Within r²SCAN+rVV10, Bi8Mg8Ni7Zn (F-43m, cubic) is found to have a net magnetic moment of 0.0 μB per atom.